Computed values

Ta at an Zr site in a-Cu50Zr50, mean over sites by PBEsol on r2SCAN geometries (remark: the same calculation in r2SCAN missed its lab check; a learned potential made the glass; only 1 site gave a value; sites were chosen for an easy hop of the host's atom) => activation energy of the vacancy hop relative to Zr's own (barrier difference less binding) 0.72 eV
Pt at an Zr site in a-ZrB2, mean over sites by RPBE on r2SCAN geometries (remark: not checked against measurements; a learned potential made the glass; some hops differ from the host atom's; some hops end in hardly any well; sites were chosen for an easy hop of the host's atom) => activation energy of the vacancy hop relative to Zr's own (barrier difference less binding) -0.64 eV